Calculated properties

When the reaction Si-C + HCl → Si-Cl + H-C of one molecule with one Si-C bond in Si<sub>32</sub>C<sub>16</sub>O<sub>48</sub>H<sub>32</sub> model of organosilicate glass (SiCOH) in which one bridge in four is CH<sub>2</sub> (one bond chosen as representative, 1.86 Å long, coordination 2 O + 2 C at the attacked Si and 2 H + 2 Si at the leaving C, angles to the bond at that C 107°, 110°, 115°) is calculated with r2SCAN+rVV10 (remark: the glass is a bond-switching model), the ZPE correction to the energy of the unreacted molecule next to the bond (relative to the free gas and bare glass) is 0.07 eV and the zero-point contribution to the energy of reaction (referenced to the isolated molecule and pristine glass) is 0.17 eV.

When the reaction Si-O + H2 → Si-H + H-O of one molecule with one Si-O bond in amorphous SiO2 (at one 1.65 Å bond picked for a low transition state, with the attacked Si bonded to 4 O, and the leaving O to 2 Si at an angle of 157° to the bond) is calculated with r2SCAN+rVV10 (remark: a learned potential made the glass), the ZPE correction to the energy of the unreacted molecule next to the bond (relative to the free gas and bare glass) is 0.09 eV, the change in zero-point energy from the isolated gas molecule and empty glass to the transition state is 0.12 eV and the zero-point contribution to the energy of reaction (referenced to the isolated molecule and pristine glass) is 0.27 eV.

We ran r2SCAN+rVV10 on the reaction Si-H + H2O → Si-OH + H2 of one molecule with one Si-H bond in hydrogenated amorphous silicon carbide (SiC:H) with 42% H (modelled as Si40C44H60) (at one 1.48 Å bond picked as typical, with the attacked Si bonded to H at 1.48, C at 1.92, C at 1.93 and C at 2.03 Å, and the leaving H to 1 Si) (remark: the glass is a bond-switching model) and found that its ZPE correction to the energy of the unreacted molecule next to the bond (relative to the free gas and bare glass) is 0.08 eV, its change in zero-point energy from the isolated gas molecule and empty glass to the transition state is -0.03 eV and its ΔZPE of reaction (free gas + empty glass → reacted glass + gas-phase by-product) is -0.15 eV.

When the reaction Si-O + H2 → Si-H + H-O of one molecule with one Si-O bond in vitreous Si<sub>2</sub>N<sub>2</sub>O (one bond chosen as representative, 1.64 Å long, coordination 1 O + 3 N at the attacked Si and 2 Si at the leaving O, angle at that O 157°) is calculated with r2SCAN+rVV10 (remark: a learned potential made the glass), the ZPE correction to the energy of the unreacted molecule next to the bond (relative to the free gas and bare glass) is 0.12 eV, the change in zero-point energy from the isolated gas molecule and empty glass to the transition state is 0.12 eV and the zero-point contribution to the energy of reaction (referenced to the isolated molecule and pristine glass) is 0.25 eV.

We ran r2SCAN+rVV10 on the reaction Si-H + H2 → Si-H + H2 of one molecule with one Si-H bond in a-SiCN:H with 39 at.% H (modeled as Si<sub>36</sub>N<sub>22</sub>C<sub>28</sub>H<sub>54</sub>) (single site chosen for low TS energy, bond length: 1.49 Å, attacked Si coordination: 1 H + 2 N + 1 C, leaving H coordination: 1 Si) (remark: the glass is a bond-switching model) and found that its ZPE correction to the energy of the unreacted molecule next to the bond (relative to the free gas and bare glass) is 0.03 eV.

We ran r2SCAN+rVV10 on the reaction Si-CH3 + HF → Si-F + CH4 of one molecule with one Si-CH3 bond in porous OSG (SiCOH) network of composition Si<sub>27</sub>C<sub>18</sub>O<sub>45</sub>H<sub>54</sub> with three Si atoms for every two methyl groups (at one 1.84 Å bond picked for a low transition state, with the attacked Si bonded to O at 1.62, O at 1.62, O at 1.63 and C at 1.84 Å, and the leaving C to H at 1.09, H at 1.10, H at 1.10 and Si at 1.84 Å at angles of 110°, 111° and 111° to the bond) (remark: the glass is a bond-switching model) and found that its ZPE correction to the energy of the unreacted molecule next to the bond (relative to the free gas and bare glass) is 0.08 eV, its change in zero-point energy from the isolated gas molecule and empty glass to the transition state is -0.01 eV and its ΔZPE of reaction (free gas + empty glass → reacted glass + gas-phase by-product) is 0.04 eV.

When the reaction P=O + H2O → P(OH)-OH of one molecule with one P=O bond in borophosphosilicate glass with three B and two P to 14 Si (modelled as Si28B6P4O75) (at one 1.45 Å bond picked as typical, with the attacked P bonded to O at 1.45, O at 1.56, O at 1.57 and O at 1.61 Å, and the double bond's O to 1 P) is calculated with r2SCAN+rVV10 (remark: the glass is a bond-switching model), the ZPE correction to the energy of the unreacted molecule next to the bond (relative to the free gas and bare glass) is 0.11 eV, the change in zero-point energy from the isolated gas molecule and empty glass to the transition state is 0.00 eV and the zero-point contribution to the energy of reaction (referenced to the isolated molecule and pristine glass) is 0.15 eV.

We ran r2SCAN+rVV10 on the reaction Si-O + H2 → Si-H + H-O of one molecule with one Si-O bond in amorphous SiOCN with 11 at.% H (Si<sub>40</sub>O<sub>40</sub>N<sub>18</sub>C<sub>10</sub>H<sub>14</sub> model) (at one 1.68 Å bond picked for a low transition state, with the attacked Si bonded to 2 O, 1 N and 1 C, and the leaving O to 2 Si at an angle of 153° to the bond) (remark: the glass is a bond-switching model) and found that its ZPE correction to the energy of the unreacted molecule next to the bond (relative to the free gas and bare glass) is 0.08 eV, its change in zero-point energy from the isolated gas molecule and empty glass to the transition state is 0.12 eV and its zero-point contribution to the energy of reaction (referenced to the isolated molecule and pristine glass) is 0.26 eV.

When the reaction Si-CH3 + HF → Si-F + CH4 of one molecule with one Si-CH3 bond in amorphous carbon-doped silicon oxide (SiCOH) with a methyl/Si molar ratio of unity (represented by Si<sub>22</sub>C<sub>22</sub>O<sub>33</sub>H<sub>66</sub>) (one bond chosen as representative, 1.84 Å long, coordination 3 O + 1 C at the attacked Si and 3 H + 1 Si at the leaving C, angles to the bond at that C 110°, 111°, 112°) is calculated with r2SCAN+rVV10 (remark: the glass is a bond-switching model), the ZPE correction to the energy of the unreacted molecule next to the bond (relative to the free gas and bare glass) is 0.07 eV, the change in zero-point energy from the isolated gas molecule and empty glass to the transition state is -0.02 eV and the ΔZPE of reaction (free gas + empty glass → reacted glass + gas-phase by-product) is 0.04 eV.

When the reaction Si-H + NH3 → Si-NH2 + H2 of one molecule with one Si-H bond in hydrogenated amorphous silicon nitride (a-SiN:H, 20 at.% H, Si<sub>44</sub>N<sub>62</sub>H<sub>26</sub> supercell) (one bond (r = 1.48 Å) selected for low E<sub>TS</sub>, attacked Si with r(Si–H) = 1.48 Å and r(Si–N) = 1.78/1.81/1.82 Å, leaving H CN = 1 (Si)) is calculated with r2SCAN+rVV10 (remark: the glass is a bond-switching model), the ZPE correction to the energy of the unreacted molecule next to the bond (relative to the free gas and bare glass) is 0.07 eV, the change in zero-point energy from the isolated gas molecule and empty glass to the transition state is 0.00 eV and the ΔZPE of reaction (free gas + empty glass → reacted glass + gas-phase by-product) is -0.17 eV.

When the reaction P=O + HF → P(F)-OH of one molecule with one P=O bond in P-doped amorphous SiO2 (PSG) with eight Si atoms for every P atom (simulation cell Si<sub>32</sub>P<sub>4</sub>O<sub>74</sub>) (at a 1.45 Å bond chosen as representative, where the P under attack has four O neighbors at 1.45, 1.57, 1.57 and 1.58 Å and the O of the double bond is bonded to 1 P) is calculated with r2SCAN+rVV10 (remark: the glass is a bond-switching model), the ZPE correction to the energy of the unreacted molecule next to the bond (relative to the free gas and bare glass) is 0.08 eV, the change in zero-point energy from the isolated gas molecule and empty glass to the transition state is 0.04 eV and the zero-point contribution to the energy of reaction (referenced to the isolated molecule and pristine glass) is 0.13 eV.

We ran r2SCAN+rVV10 on the reaction Si-CH3 + H2 → Si-H + CH4 of one molecule with one Si-CH3 bond in methyl-terminated OSG (SiCOH) with Me/Si ≈ 0.33 (Si<sub>30</sub>C<sub>10</sub>O<sub>55</sub>H<sub>30</sub> cell) (one bond chosen as representative, 1.84 Å long, coordination 3 O + 1 C at the attacked Si and 3 H + 1 Si at the leaving C, angles to the bond at that C 111°, 111°, 111°) (remark: the glass is a bond-switching model) and found that its ZPE correction to the energy of the unreacted molecule next to the bond (relative to the free gas and bare glass) is 0.06 eV and its ΔZPE of reaction (free gas + empty glass → reacted glass + gas-phase by-product) is 0.19 eV.

We ran r2SCAN+rVV10 on the reaction Si-N + H2O → Si-OH + H-N of one molecule with one Si-N bond in a-SiCN:H with 21 at.% H (modeled as Si<sub>46</sub>N<sub>32</sub>C<sub>26</sub>H<sub>28</sub>) (one 1.84 Å bond picked for low TS energy and forming Si–N–Si angles of 84° and 132°, with 1 N and 3 C on the attacked Si and 3 Si on the leaving N) (remark: the glass is a bond-switching model; this glass's gap and easiest reactions may be those of defects) and found that its ZPE correction to the energy of the unreacted molecule next to the bond (relative to the free gas and bare glass) is 0.08 eV, its change in zero-point energy from the isolated gas molecule and empty glass to the transition state is 0.03 eV and its zero-point contribution to the energy of reaction (referenced to the isolated molecule and pristine glass) is 0.14 eV.

When the reaction Si-O + HF → Si-F + H-O of one molecule with one Si-O bond in FSG (SiOF) with 7 at.% F (modeled as Si<sub>36</sub>F<sub>8</sub>O<sub>68</sub>) (single typical site: bond length 1.62 Å, Si under attack with 4 O neighbors, departing O with 2 Si neighbors and a bond angle of 142°) is calculated with r2SCAN+rVV10 (remark: the glass is a bond-switching model), the ZPE correction to the energy of the unreacted molecule next to the bond (relative to the free gas and bare glass) is 0.06 eV, the change in zero-point energy from the isolated gas molecule and empty glass to the transition state is -0.01 eV and the zero-point contribution to the energy of reaction (referenced to the isolated molecule and pristine glass) is 0.10 eV.

When the reaction Si-O + HF → Si-F + H-O of one molecule with one Si-O bond in Si<sub>30</sub>B<sub>8</sub>O<sub>72</sub> model of borosilicate glass with four B for every 15 Si (single typical site: bond length 1.63 Å, Si under attack with 4 O neighbors, departing O with 2 Si neighbors and a bond angle of 126°) is calculated with r2SCAN+rVV10 (remark: the glass is a bond-switching model), the ZPE correction to the energy of the unreacted molecule next to the bond (relative to the free gas and bare glass) is 0.07 eV and the zero-point contribution to the energy of reaction (referenced to the isolated molecule and pristine glass) is 0.10 eV.